Computed values

AgHI2 (I4/mcm) by r²SCAN+D4 => volume 25.7 Å³ per atom
Sr2CuInO3S (P4/nmm), (001) biaxial strain, ε = +0.8% by hybrid DFT (HSE06) (remark: without LO-TO splitting) => highest zone-center phonon frequency 626 cm⁻¹
TiHfZn4 (F-43m) by HSE12 => net magnetic moment 0.44 μB per atom
Cr2Mn3Al (P4/mmm), (001) biaxial strain, ε = +3% by hybrid DFT (HSE06) => density of states within about 0.2 eV of the Fermi level 0.177 states/eV per atom, energy relative to the unstrained cell 35.72 meV/atom, mean in-plane stress, positive in tension 16.45 GPa
Ge2S3 (R-3m) by rev-vdW-DF2 => density of states within about 0.2 eV of the Fermi level 0.371 states/eV per atom
Ga3AlPAs3 (Amm2) by hybrid DFT (HSE06) => lattice constant a 3.981 Å, lattice constant b 7.961 Å, lattice constant c 11.25 Å, density 4.581 g/cm³, mean distance to the nearest neighbour 2.416 Å, shortest distance from Ga to its first shell of neighbours 2.393 Å
TiCd2 (P6/mmm) by DFT (LDA) => bulk modulus 109 GPa
InAl3N4 (R3m), (0001) biaxial strain, ε = +3.6% by DFT (PBEsol) => lattice constant a 3.308 Å, lattice constant c 31.17 Å, density 4.247 g/cm³, mean distance to the nearest neighbour 1.925 Å, shortest distance from In to its first shell of neighbours 2.092 Å, longest distance from In to its first shell of neighbours 2.179 Å
NbVRuC (P-6m2) by PET-OMAD-S (machine-learned potential) => lowest optical phonon at the zone centre (negative if imaginary) 47.64 cm⁻¹
Cs3RbSb2F10 (Amm2) by DFT (LDA) => energy of mixing from Rb2SbF5 and Cs2SbF5 in the Cmcm structure -0.532 meV/atom
Hg4MgSe4Te (Imm2) by PET-OMat-S (machine-learned potential) => lowest optical phonon at the zone centre (negative if imaginary) 19.46 cm⁻¹
La2ScAg3 (P4/mmm), on the lattice of Ca2ScAg3 by hybrid DFT (HSE06) => density of states within about 0.2 eV of the Fermi level 0.669 states/eV per atom
Y2Ga2AlN5 (R-3m) by PET-OMat-S (machine-learned potential) => formation energy -0.82 eV per atom
LaSbAs2O8 (I-4) by mBJ => mean electron effective mass 0.87 electron masses
TaTiWMo (P4mm) by hybrid DFT (HSE06) => lowest optical phonon at the zone centre (negative if imaginary) 107.1 cm⁻¹
SrCuCrAs2 (F222) by DFT (r2SCAN) => volume 20.5 Å³ per atom
K2SrTa2O7 (I4/mmm) by DFT (r2SCAN) => static dielectric constant 42.1
La4SeS3Cl4 (Pm) by DFT (r2SCAN) => hole mass (harmonic mean over directions) 0.801 m_e, highest zone-centre vibration of the computed cell 262.6 cm⁻¹, energy of mixing from LaSeCl and LaSCl in the Pnma structure 3.429 meV/atom
Sc4BS3 (Cmmm) by DFT (PBEsol) => bulk modulus 107 GPa
In3AlAs4 (R3m) by SOGGA => volume 26.6 Å³ per atom
Ir2RhPt (I-4m2) by SevenNet-0 (machine-learned potential) => bulk modulus 275 GPa
Ag2SiS3 (Cmc21) by DFT (PBEsol) (remark: without LO-TO splitting) => highest zone-center phonon frequency 557 cm⁻¹
indium monotelluride-II, shear strain of +1.5% between the [001] and [110] directions by DFT (r2SCAN) => lowest optical phonon at the zone centre (negative if imaginary) 80.76 cm⁻¹
YIn2GaN4 (Pm) by DFT (PBEsol) (remark: doubtful) => static dielectric constant 13.4